Simulation summary

Si-O scission by HF with H3PO4 (aqueous, SiO2 modeled as the cluster Si(OSiH3)(OH)2-OSiH3), extra explicit H2O: 3, etchant: 1 mol/L, preassociated, mechanism: associative; PBE0-D3(BJ)/SMD//B3LYP-D4 (remark: this method missed its lab check); Gibbs free energy of the product complex relative to the separated reactants at 25 °C 10.5 kJ mol⁻¹
H3O⁺-mediated Si–N hydrolysis in the SiN_x cluster model Si(OH)3-NHSi(NH2)3 in aqueous acid, 3 added explicit waters, c(etchant) = 1 mol/L, along the associative path; LC-ωPBE-D3(BJ)/SMD//B3LYP-D4 (remark: this method missed its lab check); Gibbs free energy of the product complex relative to the separated reactants at 25 °C -51.9 kJ mol⁻¹
Si–Si bond cleavage by aqueous NH2O⁻ at the (100)-like SiH(OH)-Si edge site of the H-terminated Si10 cage cluster, 3 added explicit waters, c(etchant) = 1 mol/L, along the associative path; PBE0-D3(BJ)/SMD//B3LYP-D4 (remark: this method missed its lab check); Gibbs free energy of the product complex relative to the separated reactants at 25 °C -61.8 kJ mol⁻¹
H3O⁺-assisted hydrolysis of Si(OH)2F–OSi(OH)3 (a cluster mimicking SiO2) at the Si–O bond in water, 6 added explicit waters, c(etchant) = 1 mol/L, along the associative path; r2SCAN-D4/SMD//B3LYP-D4 (remark: this method missed its lab check; probably too high, as the hydronium must stay beside the bond); Gibbs free energy of the product complex relative to the separated reactants at 25 °C 17.6 kJ mol⁻¹
the aqueous cleavage of the Si-Si bond of Si(SiH3)3-SiH3 (a cluster model of silicon) by OH⁻ with N(CH3)4⁺, 3 further explicit waters, etchant at 1 mol/L, its parts already together, associative path; ωB97M-V/SMD//B3LYP-D4 (remark: this method missed its lab check); Gibbs free energy of the product complex relative to the separated reactants at 25 °C -52.7 kJ mol⁻¹
cleavage of the Si–O bond by aqueous F⁻ in the SiF3-OSi(OH)3 cluster model of SiO2, associative path, 1 extra explicit water, 1 M etchant; DLPNO-CCSD(T)/CBS//B3LYP-D4 plus ωB97M-V/SMD solvation (remark: this method missed its lab check; with so few waters the separated reactants lie too high, so the etchant seems too reactive); Gibbs free energy of the product complex relative to the separated reactants at 25 °C -68.1 kJ mol⁻¹
the aqueous cleavage of the B-N bond of B(NH2)2-NHB(NH2)2 (a cluster model of boron nitride) by HF2⁻, 3 further explicit waters, etchant at 1 mol/L, associative path; PBE0-D3(BJ)/SMD//B3LYP-D4 (remark: this method missed its lab check); Gibbs free energy of the product complex relative to the separated reactants at 25 °C -8.5 kJ mol⁻¹
combined attack of HF and H3O⁺ on an In(OH)2(H2O)-NHIn(OH)2(H2O) cluster representing InN with In–N bond rupture in aqueous medium, microsolvated by 3 additional H2O, c(preassociated etchant) = 1 mol/L, entering ligand first adds to the metal center; LC-ωPBE-D3(BJ)/SMD//B3LYP-D4 (remark: this method missed its lab check; includes the metal's uptake of water; the metal may hold too few waters; forms with a further bridge, which can be much lower, were left out); Gibbs free energy of the product complex relative to the separated reactants at 25 °C -145.4 kJ mol⁻¹
aqueous-phase scission of the silicon–germanium bond in SiF3-Ge(SiH3)3 (a molecular model for SiGe) by the OH⁻ ion, 3 added explicit waters, c(etchant) = 1 mol/L, along the associative path; LC-ωPBE-D3(BJ)/SMD//B3LYP-D4 (remark: this method missed its lab check); Gibbs free energy of the product complex relative to the separated reactants at 25 °C -145.8 kJ mol⁻¹
the aqueous cleavage of the Si-Si bond of Si(SiH3)(OH)2-SiH3 (a cluster model of silicon) by OH⁻, no further explicit waters, etchant at 1 mol/L, associative path; LC-ωPBE-D3(BJ)/SMD//B3LYP-D4 (remark: this method missed its lab check; with so few waters the separated reactants lie too high, so the etchant seems too reactive); Gibbs free energy of the product complex relative to the separated reactants at 25 °C -141.1 kJ mol⁻¹
reaction of HF with SiF3–GeH3 (model compound for SiGe) that cleaves the Si–Ge linkage in aqueous solution, 3 added explicit waters, c(etchant) = 1 mol/L, along the associative path; DLPNO-CCSD(T)/CBS//B3LYP-D4 plus ωB97M-V/SMD solvation (remark: this method missed its lab check); Gibbs free energy of the product complex relative to the separated reactants at 25 °C -85.7 kJ mol⁻¹
the aqueous cleavage of the Sn-O bond of Sn(OH)F2-OSn(OH)3 (a cluster model of SnO2) by HF2⁻, 3 further explicit waters, etchant at 1 mol/L, a path on which the metal first binds the new group; ωB97M-V/SMD//B3LYP-D4 (remark: this method missed its lab check; includes the metal's uptake of water; the metal may hold too few waters; forms with a further bridge, which can be much lower, were left out); Gibbs free energy of the product complex relative to the separated reactants at 25 °C -183.4 kJ mol⁻¹
H3PO4/H3O⁺-driven Si-O bond-breaking step of Si(OH)2-O within the strained SiO2 model ring Si(OH)2O(SiH2O)2, in water, extra explicit H2O: 3, etchant: 1 mol/L, preassociated, mechanism: associative; ωB97M-V/SMD//B3LYP-D4 (remark: this method missed its lab check); Gibbs free energy of the product complex relative to the separated reactants at 25 °C 17.5 kJ mol⁻¹
reaction of H3PO4 with Zr(OH)2F–OZr(OH)3 (model compound for ZrO2) that cleaves the Zr–O linkage in aqueous solution, 3 additional explicit H₂O, etchant at 1 mol L⁻¹, path starting with binding of the new group at the metal center; ωB97M-V/SMD//B3LYP-D4 (remark: this method missed its lab check; includes the metal's uptake of water; the metal may hold too few waters; forms with a further bridge, which can be much lower, were left out); Gibbs free energy of the product complex relative to the separated reactants at 25 °C -115.9 kJ mol⁻¹
the aqueous oxidation of the Si-Si bond of SiF3-SiF3 (a cluster model of silicon) by HO2⁻, 3 further explicit waters, etchant at 1 mol/L, multistep oxidation; r2SCAN-D4/SMD//B3LYP-D4 (remark: this method missed its lab check); Gibbs free energy of the product complex relative to the separated reactants at 25 °C -667.6 kJ mol⁻¹
Si–Si bond scission in SiF3-SiH3 (Si cluster model) by aqueous F⁻ in the presence of NH4⁺, extra explicit H2O: 3, etchant: 1 mol/L, preassociated, mechanism: associative; PBE0-D3(BJ)/SMD//B3LYP-D4 (remark: this method missed its lab check); Gibbs free energy of the product complex relative to the separated reactants at 25 °C -107.1 kJ mol⁻¹